Simulation summary

## single Cu_Ir defect on a site 4.6 Å under the stepped (211) surface of Ir
rev-vdW-DF2 results
perpendicular height of copper measured from the outermost atoms of the clean surface: -4.60 Å
Cu displacement from the ideal lattice site: 0.01 Å
d_min(Cu–Ir): 2.70 Å
QTAIM charge of Cu: 0.33 e
Δr_max (host atoms): 0.03 Å

## Cu in place of one Si atom 2.3 Å below the Mo/Si-terminated tetragonal MoSi2(110) surface
rev-vdW-DF2 results
perpendicular height of copper measured from the outermost atoms of the clean surface: -2.25 Å
Cu displacement from the ideal lattice site: 0.05 Å
d_min(Cu–Si): 2.42 Å
d_min(Cu–Mo): 2.67 Å
QTAIM charge of Cu: -0.20 e
Δr_max (host atoms): 0.18 Å

## Cu_Ta in the outermost atomic layer of Ta(110)
rev-vdW-DF2 results
perpendicular height of copper measured from the outermost atoms of the clean surface: -0.14 Å
Cu displacement from the ideal lattice site: 0.14 Å
d_min(Cu–Ta): 2.67 Å
QTAIM charge of Cu: -0.63 e
Δr_max (host atoms): 0.05 Å

## Cu_Si defect 4.9 Å beneath the Ni/Si-terminated (111) surface of NiSi, axis convention b < a < c
rev-vdW-DF2 results
perpendicular height of copper measured from the outermost atoms of the clean surface: -4.87 Å
Cu displacement from the ideal lattice site: 0.11 Å
d_min(Cu–Ni): 2.44 Å
d_min(Cu–Si): 2.53 Å
QTAIM charge of Cu: 0.03 e
Δr_max (host atoms): 0.21 Å

## single Cu_Si defect 5.1 Å beneath the Si-terminated PtSi(011) surface, axis convention b < a < c
rev-vdW-DF2 results
perpendicular height of copper measured from the outermost atoms of the clean surface: -5.10 Å
Cu displacement from the ideal lattice site: 0.06 Å
d_min(Cu–Pt): 2.55 Å
d_min(Cu–Si): 2.74 Å
QTAIM charge of Cu: 0.21 e
Δr_max (host atoms): 0.20 Å

## Cu_Zr defect 4.3 Å beneath the Si-terminated (021) surface of ZrSi2, axes c < a < b, Cu relaxes off the site
rev-vdW-DF2 results
perpendicular height of copper measured from the outermost atoms of the clean surface: -4.19 Å
Cu displacement from the ideal lattice site: 0.80 Å
d_min(Cu–Si): 2.35 Å
QTAIM charge of Cu: -0.12 e
Δr_max (host atoms): 0.22 Å

## Cu_Co defect 3.8 Å beneath the Si-terminated (111) surface of CoSi2
rev-vdW-DF2 results
perpendicular height of copper measured from the outermost atoms of the clean surface: -3.73 Å
Cu displacement from the ideal lattice site: 0.05 Å
d_min(Cu–Si): 2.39 Å
QTAIM charge of Cu: -0.75 e
Δr_max (host atoms): 0.14 Å